Computed values

[r2SCAN-L] Ba2 F6 Fe1 [I4/mmm, no. 139], spin-unpolarized (remark: doubtful: it includes the strain energy of another functional's geometry): energy relative to the ferromagnetic start = 1053 meV per Fe atom